Calculated properties

hybrid DFT (HSE06) gives PbTiO4 (No. 65) a magnetic moment per atom of 0.00 μ_B/atom.